compound  symmetry  system  method  formation energy [eV/atom]
V3LiO4  C2/m  -  r2SCAN+U  -2.32
TiNiAl  P63/mmc  -  r2SCAN meta-GGA  -0.50
Sr3Fe2O5(OH)2·2H2O  C2  -  r2SCAN+rVV10  -1.90
InLiRb2I6  Fm-3m  -  r2SCAN+rVV10  -1.17
CuLiO2  C2/m  -  r2SCAN meta-GGA  -1.25
VCu2NaSe4  Cc  -  r2SCAN+rVV10  -0.70
BaGeSi  P2_13  -  DFT (PBE)  -0.42
BeEuCl4  I4_1/a  -  r2SCAN meta-GGA  -2.17
Sc3ZnB4  Pmmm  -  r2SCAN meta-GGA  -0.71
BaAu2Se2  I41/amd  -  DFT (PBE)  -0.90
Pd3Ba2O4Cl2  C2/m  spin-paired calculation  r2SCAN+rVV10  -1.59
AlTiTaO6  P42nm  -  HSE06 hybrid DFT  -3.07
Ga2Pt3Y  P6mm  -  r2SCAN meta-GGA  -0.97
TiRh2MnTe2  I-42d  -  r2SCAN meta-GGA  -0.69
Rb2TlIn2  I4/mmm  -  r2SCAN+rVV10  -0.25
Pd4BiTe3  P-6m2  -  r2SCAN meta-GGA  -0.35
Cu3Ir2Sr  Cmmm  -  r2SCAN meta-GGA  -0.14
Mn4RbSbTe3  Cmcm  -  r2SCAN+rVV10  -0.60
ThCaO3  Pnma  -  r2SCAN meta-GGA  -3.63
RhTlCs2F6  Fm-3m  -  r2SCAN meta-GGA  -2.42
C6H3N2Br5  P1  -  r2SCAN+D4  0.22
TlOCl  R-3m  -  optB86b-vdW  -0.80
SnInK  Pnma  -  r2SCAN meta-GGA  -0.34
AuRbI4  P2_1/c  -  HSE06 hybrid DFT  -0.64